Calculated properties

- MoWSe₃Te (space group P3̄m1), Bi_Te defect, 1 of 8 replaced: MN15 (remark: doubtful: a hybrid seldom loses a moment, so this one has probably kept a false state from its start) calculated maximum gap around the Fermi energy 0.812 eV, calculated energy of the lowest unoccupied state relative to the highest occupied state 0.000 eV, net spin magnetic moment per cell 0.000 Bohr magnetons, maximum atom-resolved spin moment 0.001 Bohr magnetons
- Zn₅Co₂La, (010)-oriented slab, thickness ≈ 7 Å, indices referred to the ordered cell, Cd substituted for the outermost Zn: TM WF 3.88 eV
- Al₃InZn₂O₈ (space group R3̄m), Cd_In defect, 1 of 4 replaced: AM05 net spin magnetic moment per cell 0.998 Bohr magnetons, maximum atom-resolved spin moment 0.109 Bohr magnetons
- cinnabar cadmium(II) telluride (space group P3₁21): HISS calculated maximum gap around the Fermi energy 1.302 eV, calculated energy of the lowest unoccupied state relative to the highest occupied state 1.302 eV; vs lab value: CdTe (phase not stated): band gap = 1.5 eV (bulk crystal)
- Hf₆NO (space group P3̄1c), S_N defect, 1 of 4 replaced: HSE06 (remark: doubtful: it includes the strain energy of another functional's geometry) energy of substitution 1.48 eV
- ZnLaSi (112̄0) surface (space group P6̄m2), 4.2 Å slab: PBEsol D(E) averaged from about 0.2 eV below to about 0.2 eV above E_F 1.061 states/eV per atom
- Li₂O (dilithium oxide) (space group P4₂/mnm), (001) face, 13.8 Å slab: r²SCAN specific surface energy 1.30 J/m2
- ZnLi₂Si (110) surface (space group F4̄3m), 8.5 Å slab: WC calculated band gap E_g 0.00 eV
- RhTeBr (space group C2/m), two-dimensional (2D) nanosheet, thickness of 2 layers: HSE06+D3 cleaving energy 0.26 J/m2
- VSi2O6 (space group C2/c), (001) surface, 10.0 Å film: HSE06 maximum atom-resolved spin moment 1.476 Bohr magnetons
- Ag₃Pt (space group Pm3̄m), Pd_Pt defect, 1 of 8 replaced: r²SCAN D(E) averaged from about 0.4 eV below to about 0.4 eV above E_F 0.286 states/eV per atom
- BiIn₃Ba, (100)-oriented slab, t ≈ 7 Å, outermost In atoms replaced with Pb: HSE06 (remark: doubtful) D(E) averaged from about 0.2 eV below to about 0.2 eV above E_F 0.433 states/eV per atom